Calculated properties

1. EtCp adsorbed on Ir(111): rev-vdW-DF2 shortest C-Ir distance (adsorbate C, surface Ir) 2.13 Å, maximum C-C bond length within the adsorbate 1.52 Å